* amorphous InGaZnO4 of low density (5.53 g/cm³), O atom (bonded to 5 Zn; 2.52 Å from the defect) at interstitial H (charge -1; as H on metal; nearest metals Zn at 1.7 Å, Zn at 1.9 Å, Zn at 2.1 Å, Ga at 2.7 Å and Zn at 2.7 Å): DFT (r2SCAN) (remark: such values missed their lab check; a learned potential made the glass; usually not the lowest form at this charge) nuclear quadrupole coupling constant C_Q of ¹⁷O 3.21 MHz, EFG asymmetry parameter η 0.18